DFT results

Calculations on TiRh2 (Cmmm) with LDA (remark: doubtful: it includes the strain energy of another functional's geometry) yield an E_form of -0.7 eV atom⁻¹.

Calculations on ordered Cd0.6Zn0.4Te (R3m) with HSE06 yield a unit cell dimension a of 4.516 Å, a cell length c of 55.66 Å, a ρ_calc of 5.605 g cm⁻³, a mean distance to the closest neighbouring atom of 2.743 Å, a min. Te–1NN distance of 2.661 Å and a longest Te bond length in the first coordination shell of 2.834 Å.

Calculations on MgO (P42/mnm) (-1.5% uniaxial strain along [110]) with r²SCAN (remark: doubtful: differences from other cells or methods may come from unequal k-meshes, smearings or other settings) yield a frequency of the lowest Γ-point optical mode (negative values denote imaginary frequencies) of 110.2 cm-1.

With PBEsol, we obtain for Zn4Hg2Se2TeS3 (C2) a frequency of the lowest Γ-point optical mode (negative values denote imaginary frequencies) of 26.22 cm-1.

With r2SCAN+D3(BJ), we obtain for BiSAt (P21/m) (+1.5% uniaxial strain along [100]) a frequency of the lowest Γ-point optical mode (negative values denote imaginary frequencies) of 37.59 cm-1.

With PET-MAD-S 1.6+D3(BJ) (machine-learned potential), we obtain for Ag2CdGeSe3S (Cm) a bulk elastic modulus of 51 GPa.

Calculations on Zr2FePd (P4/mmm) with PBEsol yield an average DOS within approximately ±0.4 eV of the Fermi level of 0.895 states/eV per atom, a spin polarisation of the electronic states near the Fermi level of 11.19 % and a largest local spin magnetic moment μ_spin of 1.072 μ_B.

Calculations on La2Ni2Al (Immm) with PBEsol yield a θ_D from the mean sound velocity of 231.5 K.

Calculations on SrPtGe3 (I4mm) (at a pressure of 5 GPa) with r2SCAN+SOC yield a volume of 20 A^3/atom.

Calculations on w-BN (P63mc) (+3.38% shear strain between [1-100] and [11-20]) with non-SCC DFTB (tight binding) yield a strain energy E_s of 7.031 meV atom⁻¹ and a shearing stress of 10.45 GPa.

With r²SCAN, we obtain for LiRhS2 (P-3m1) a volume of 16 A^3/atom.

With PBEsol, we obtain for YCd2SbO6 (R3) a direction-averaged hole mass m_h (harmonic mean) of 2.817 mₑ, a modulus of rigidity (Hill average) of 65.14 GPa, a modulus of elasticity (Hill average) of 171.4 GPa, a stiffness matrix element C11 of 270.9 GPa and a stiffness matrix element C12 of 135.6 GPa.

With r2SCAN+D4, we obtain for Rb2K3LiO2Te (Pmm2) (remark: doubtful: it includes the strain energy of another functional's geometry) an E_form of -1.3 eV atom⁻¹.

With r²SCAN, we obtain for ordered Cd0.5Hg0.5Se0.5Te0.5 (I2_12_12_1) a calculated E_gap of 0.2 eV.

Calculations on NbCo2B2 (Fmmm) with r2SCAN-L yield a volume of 10 A^3/atom.

Calculations on Al2B3N5 (I-4m2) (at a pressure of 2 GPa) with r²SCAN yield a ΔV/V_0 of -0.667 %.

Calculations on Sc3InS (Pm-3m) with PET-MAD-S 1.6 (machine-learned potential) yield an E_form of -1.0 eV atom⁻¹.

With r²SCAN, we obtain for CuAl3P2Te2 (P-4m2) a ρ_calc of 4.038 g cm⁻³, a mean distance to the closest neighbouring atom of 2.457 Å, a unit cell dimension a of 4.042 Å, a cell length c of 11.62 Å and a mean Al-site bond distance (CN = 4) of 2.476 Å.

Calculations on RuAuBi2O6 (R3) with PBEsol yield a frequency of the lowest Γ-point optical mode (negative values denote imaginary frequencies) of 52.76 cm-1.

With r²SCAN, we obtain for Pb2SnS2Se (P3m1) (remark: without LO-TO splitting) a highest phonon wavenumber at q = 0 (without LO–TO splitting) of 231 cm-1.

Calculations on BaSn2O3 (C2/c) with r²SCAN yield a mean electronic dielectric constant ε_∞ of 5.399 and a directionally averaged long-wavelength refractive index of 2.324.

With PBEsol, we obtain for MoCo (Pmma) (remark: without LO-TO splitting) a highest phonon wavenumber at q = 0 (without LO–TO splitting) of 264 cm-1.

With HSE03, we obtain for LaZnPO (R-3m) (uniaxial strain ε = -4.5% along [11-20]) (remark: without LO-TO splitting) a highest phonon wavenumber at q = 0 (without LO–TO splitting) of 417 cm-1.

Calculations on CsK2I3 (P-3m1) with N12 yield a frequency of the lowest Γ-point optical mode (negative values denote imaginary frequencies) of 37.13 cm-1.